Calculated properties

With transition-state theory on HSE06-D3(BJ)//r2SCAN+rVV10, we obtain for the etch step (*O)2(*S)SiF + HF(g) → (*O)(*S)SiF2 + *OH (HF breaking the Si-O back bond; S in place of one of the site's O neighbours) on hydroxylated α-cristobalite SiO2(101) with 4.9 single silanols per nm² (in-plane supercell area: 1.63 nm2) (remark: r2SCAN+rVV10 missed its lab check on barriers) a log10(rate/s⁻¹) per free site, from the gas at 1 Torr and 250 °C of -7.4, a log10(rate/s⁻¹) per free site, from the gas at 1 Torr and 600 °C of -3.4, a log10(k/s⁻¹) from the adsorbed state at 25 °C of -15.4, a log10(k/s⁻¹) from the adsorbed state at 250 °C of -3.4 and a log10(k/s⁻¹) from the adsorbed state at 600 °C of 3.0.
With transition-state theory on rev-vdW-DF2//r2SCAN+rVV10, we obtain for the etch step (*Si)2SiBr2 + HBr(g) → (*Si)SiBr3 + *SiH (HBr breaking the Si-Si back bond; once the site has reacted with 1 HBr) on Si(100) 2×1 with both atoms of every dimer bearing one Br (in-plane supercell area: 1.18 nm2) (remark: r2SCAN+rVV10 missed its lab check on barriers; a lower path may exist; includes the strain of a crowded layer) a log10(rate/s⁻¹) per free site, from the gas at 1 Torr and 25 °C of -23.9, a log10(rate/s⁻¹) per free site, from the gas at 1 Torr and 250 °C of -12.7, a log10(rate/s⁻¹) per free site, from the gas at 1 Torr and 600 °C of -6.6, a log10(k/s⁻¹) from the adsorbed state at 25 °C of -17.8 and a log10(k/s⁻¹) from the adsorbed state at 250 °C of -5.4.